Ta3Mo2Rh (space group P4/mmm, tetragonal) was studied in rSCAN, where its calculated E_gap equals 0.00 eV.
LaIrNi (space group Imma, orthorhombic) was studied in BLYP (remark: doubtful: it includes the strain energy of another functional's geometry), where its formation energy equals -0.56 eV/atom.
Mg6CuZn (space group I4/mmm, tetragonal) was studied in PET-OMat-S (machine-learned potential), where its formation energy equals -0.04 eV/atom.
Within PET-OMat-S+D3(BJ) (machine-learned potential), ZnTeO4 (space group P2/c, monoclinic) is found to have an atomic volume of 11.4 A^3/atom.
TlCdFBr2 (space group P21/m, monoclinic) (+1% (001) biaxial strain, out-of-plane dimension fixed) was studied in r2SCAN+rVV10, where its total energy per atom referenced to zero strain equals 0.833 meV atom⁻¹ and its average in-plane stress (tensile positive) equals 0.490 GPa.
RuNi4 (space group R-3m, rhombohedral) was studied in r2SCAN+rVV10, where its calculated E_gap equals 0.00 eV.
Within OFR2, CdTl2Cl2 (space group I4/mmm, tetragonal) is found to have an atomic volume of 34.0 A^3/atom.
SnGe4S2Te3 (space group Cm, monoclinic) was studied in HSE, where its calculated direct band gap equals 0.626 eV.
Within DFT-LDA, MgScAu2 (space group P4/mmm, tetragonal) is found to have a calculated E_gap of 0.00 eV.
YSeF (space group P4/nmm, tetragonal) was studied in HSE, where its calculated E_gap equals 2.09 eV.
Within rSCAN, ZrAu6Al (space group P4/mmm) is found to have a DOS near EF (about ±0.2 eV) of 0.553 states/eV per atom.
BaFeO3 (space group Pm-3m) (-0.75% biaxial strain in the (001) plane) was studied in PET-OMat-S (machine-learned potential) (remark: without LO-TO splitting), where its highest-frequency Γ mode without LO–TO splitting equals 439 cm^-1.